| formula | symmetry | system | functional | remark | result |
|---|---|---|---|---|---|
| trigonal WAlN2 | P3m1, no. 156 | - | rSCAN | - | density of states within about 0.2 eV of the Fermi level 0.644 states/eV per atom; mean Fermi velocity 2.450 10⁵ m/s |
| cubic Ag | Fm-3m, no. 225 | - | DFT (LDA) | - | density of states within about 0.2 eV of the Fermi level 0.276 states/eV per atom; mean Fermi velocity 13.87 10⁵ m/s |
| NiAs-type SnCu | P63/mmc | - | DFT-r2SCAN | - | density of states within about 0.2 eV of the Fermi level 0.298 states/eV per atom; mean Fermi velocity 11.73 10⁵ m/s |
| CaF2-type CoSi2 | - | - | DFT-PBEsol | - | density of states within about 0.2 eV of the Fermi level 0.354 states/eV per atom; mean Fermi velocity 7.314 10⁵ m/s |
| Ru3Cu | P-6m2 | (11-20) surface, 8.1 Å film | DFT-PBE | - | density of states within about 0.2 eV of the Fermi level 1.190 states/eV per atom |
| trigonal VSSe | P3m1, no. 156 | - | DFT (LDA) | - | density of states within about 0.2 eV of the Fermi level 0.786 states/eV per atom; mean Fermi velocity 2.991 10⁵ m/s |
| InLiO | - | thin film exposing the (110) face, around 9 Å in thickness, indices relative to the ordered structure's axes | WC | - | density of states within about 0.2 eV of the Fermi level 0.163 states/eV per atom |
| Ni3Sn-type LaAl3 | - | - | r²SCAN+D3(BJ) | doubtful | density of states within about 0.2 eV of the Fermi level 0.292 states/eV per atom |
| rhombohedral FePd(11-20) slab | R-3m, no. 166 | 9.5 Å thick film | DFT-r2SCAN | - | density of states within about 0.2 eV of the Fermi level 0.737 states/eV per atom; spin polarisation near the Fermi level -62.62 %; largest spin moment on one atom 3.218 μB |
| monoclinic RuCo2 | C2/m, no. 12 | - | DFT-r2SCAN | - | density of states within about 0.2 eV of the Fermi level 1.045 states/eV per atom; spin polarisation near the Fermi level -18.09 %; largest spin moment on one atom 1.801 μB |
| tetragonal HfZrNbN3(110) slab | I4mm, no. 107 | 4.5 Å thick film | DFT-PBEsol | - | density of states within about 0.2 eV of the Fermi level 0.448 states/eV per atom |
| orthorhombic ordered Hf0.75Zr0.25N | Imm2, no. 44 | - | DFT-PBE | - | density of states within about 0.2 eV of the Fermi level 0.254 states/eV per atom |
| orthorhombic ordered W0.5Mo0.5(100) slab | Cmmm, no. 65 | 6.3 Å thick film | DFT-PBEsol | - | density of states within about 0.2 eV of the Fermi level 1.248 states/eV per atom |
| rhombohedral InPbTe2(11-20) slab | R-3m, no. 166 | 9.0 Å thick film | DFT-PBE | - | density of states within about 0.2 eV of the Fermi level 0.222 states/eV per atom |
| Co2CuAl | - | thin film exposing the (001) face, ~8 Å thick, indexed on the ordered crystal's axes, outermost Al replaced by Zn | DFT-PBEsol | - | density of states within about 0.2 eV of the Fermi level 0.961 states/eV per atom; spin polarisation near the Fermi level -56.57 %; largest spin moment on one atom 1.550 μB |
| monoclinic Ni3Al4(110) slab | C2/m, no. 12 | 10.9 Å thick film | DFT-PBEsol | - | density of states within about 0.2 eV of the Fermi level 0.501 states/eV per atom |
| hexagonal close-packed Al(10-10) slab | - | 12.3 Å thick film | DFT-PBE | doubtful | density of states within about 0.2 eV of the Fermi level 0.433 states/eV per atom |
| B19 MoPt(001) slab | - | 19.6 Å thick film | DFT (LDA) | - | density of states within about 0.2 eV of the Fermi level 0.760 states/eV per atom |
| hcp Li | P63/mmc | (0001) surface, 12.7 Å film | rSCAN | - | density of states within about 0.2 eV of the Fermi level 0.488 states/eV per atom |
| Ru | - | thin film exposing the (001) face, thickness ≈ 9 Å | DFT-r2SCAN | - | density of states within about 0.2 eV of the Fermi level 1.408 states/eV per atom |
| CrSi2-type TaGe2(0001) slab | - | 9.0 Å thick film | DFT-PBE | - | density of states within about 0.2 eV of the Fermi level 0.794 states/eV per atom |
| NiSi2 | Fm-3m | (111) surface, 15.5 Å film | DFT (LDA) | - | density of states within about 0.2 eV of the Fermi level 0.324 states/eV per atom |
| Ni2GeSi | Pmn21 | - | DFT-PBE | - | density of states within about 0.2 eV of the Fermi level 0.285 states/eV per atom |
| TiSTe | P3m1 | sheet, 2 layers | DFT-PBE | - | density of states within about 0.2 eV of the Fermi level 0.417 states/eV per atom |
| rhombohedral CuZnSe2(11-20) slab | R3m, no. 160 | 3.9 Å thick film | DFT-r2SCAN | - | density of states within about 0.2 eV of the Fermi level 0.797 states/eV per atom |
| VPtNi | Imm2 | (010) surface, 7.3 Å film | DFT-PBE | - | density of states within about 0.2 eV of the Fermi level 1.298 states/eV per atom |
| orthorhombic ordered Ba0.5Ca0.5Si2(110) slab | C222_1, no. 20 | 13.0 Å thick film | DFT-PBEsol | - | density of states within about 0.2 eV of the Fermi level 0.339 states/eV per atom |
| WMoN2 | Imm2 | (100) surface, 5.7 Å film | r²SCAN+rVV10 | doubtful | density of states within about 0.2 eV of the Fermi level 0.274 states/eV per atom |
| pyrite-type PdSe2(010) slab | - | 12.5 Å thick film | DFT-PBE | - | density of states within about 0.2 eV of the Fermi level 0.452 states/eV per atom |
| NiW | - | (110) film, about 9 Å thick, with Mn for the outermost W | DFT-PBEsol | - | density of states within about 0.2 eV of the Fermi level 0.974 states/eV per atom; spin polarisation near the Fermi level 0.19 %; largest spin moment on one atom 3.477 μB |
| 2H-TaS2 | P6_3/mmc, no. 194 | - | optB86b-vdW | - | density of states within about 0.2 eV of the Fermi level 0.750 states/eV per atom |
| rutile WO2(100) slab | - | 7.5 Å thick film | WC | - | density of states within about 0.2 eV of the Fermi level 0.356 states/eV per atom |